{"formula": "tetragonal HgCd₂Te₂Se", "sg": "#119", "xc": "DFT-HSE06", "computed least direct gap [eV]": 0.80}
{"formula": "Ag2Au3Zn3", "sg": "P4mm", "case": "(103) surface", "xc": "DFT-r2SCAN", "surface energy [J/m2]": 0.94}
{"formula": "tetragonal ordered MgTe₀.₂₅Se₀.₅S₀.₂₅", "sg": "#115", "xc": "r2SCAN+rVV10", "formation energy [eV/atom]": -1.37}
{"formula": "rhombohedral YNi₃", "sg": "#166", "xc": "DFT-r2SCAN", "shear modulus [GPa]": 60, "Young's modulus [GPa]": 157}
{"formula": "tetragonal dicalcium manganate", "sg": "#139", "xc": "Meep, on r2SCAN with the gap of HSE06", "wire-grid extinction ratio at 248 nm [dB]": 27.4, "wire-grid transmittance at 248 nm [%]": 47}
{"formula": "triclinic Ga₂Ge₄O₁₁", "sg": "#2", "xc": "r2SCAN+rVV10", "shear modulus [GPa]": 35, "Young's modulus [GPa]": 85}
{"formula": "GeSe2", "sg": "Fdd2", "xc": "r2SCAN+rVV10", "lattice thermal conductivity along a at 300 K by the Boltzmann equation in r2SCAN [W/(m K)]": 0.59, "lattice thermal conductivity along b at 300 K by the Boltzmann equation in r2SCAN [W/(m K)]": 0.50, "lattice thermal conductivity along c at 300 K by the Boltzmann equation in r2SCAN [W/(m K)]": 0.25, "free path beyond which half of the heat is carried at 300 K by the Boltzmann equation in r2SCAN [nm]": 3.5, "mean lattice thermal conductivity with one isotope of each element at 300 K by the Boltzmann equation in r2SCAN [W/(m K)]": 0.46, "share of the heat-carrying phonons' scattering that is by four-phonon collisions at 300 K by the Boltzmann equation in r2SCAN [%]": 29.5}
{"formula": "monoclinic cobalt diantimonide", "sg": "#14", "xc": "DFT-HSE06", "computed band gap [eV]": 0.00, "expt.": "band gap 0.17 eV (thermal gap)"}